formula; case; method; remark; transition level above valence band of 4H-SiC (+2/+1) [eV]
interstitially incorporated C close to where the SiO₂ film meets the 4H-SiC(112̄0) substrate; 0.9 Å into the 4H-SiC from interface 1, bonded to 1 C + 2 Si at charge +2, bonded to 1 C + 3 Si at charge -2; r2SCAN; "one site in one model; one charge is only metastable; the defect moves or rebonds away from this site; the same calculation in HSE06 missed its lab check"; -0.28